According to PBE+D3, Li2 Mo1 O4 (R-3) has a vL of 4.78 km s⁻¹, a transverse sound velocity of 2.37 km s⁻¹ and a θ_Debye of 330 K.
According to SCAN, corundum-type V₂O₃ has a vL of 8.40 km s⁻¹, a transverse sound velocity of 4.50 km s⁻¹ and a θ_Debye of 693 K. As measured, it has a longitudinal speed of sound of 7.517 km/s (α-Al2O3 type (trigonal), single crystal, 273 K, Hill average, ultrasonic pulse), a transverse speed of sound of 4.058 km/s (α-Al2O3 type (trigonal), single crystal, 273 K, Hill average, ultrasonic pulse) and a Debye temperature of 621.3 K (α-Al2O3 type (trigonal), single crystal, 273 K, from elastic constants, from Hill average moduli, ultrasonic pulse).
At the vdW-DF2 level, L12 Cu3Au (Pm-3m) shows a vL of 3.46 km s⁻¹, a transverse sound velocity of 1.48 km s⁻¹ and a θ_Debye of 200 K. As measured, Cu3Au (Pm-3m) has a Debye temperature of 285 K (calorimetric, ordered).
At the AM05 level, zinc-blende InSb (F-43m) shows a vL of 3.50 km s⁻¹, a transverse sound velocity of 1.95 km s⁻¹ and a θ_Debye of 196 K. In experiments on InSb (F-43m), the longitudinal speed of sound is 3.7 km/s, the transverse speed of sound is 1.91 km/s (293 K) and the Debye temperature is 202 K.